DFT results

PtTiNb2S8 (P3m1), neutral Pt-on-S antisite (site 5 of 8), 36-atom cell, from the pure elements by DFT-LDA (remark: doubtful: it includes the strain energy of another functional's geometry) => formation energy 2.89 eV
FeNi3Pd3Pt (#115), neutral Ni antisite on the Pt site, supercell size: 32 atoms, reference: pure elements by MACE-MPA-0 (machine-learned potential) => formation energy 0.32 eV